{"compound": "SiP", "space_group": "C2/m", "method": "r2SCAN+rVV10", "net magnetic moment μ [μB per atom]": 0.00}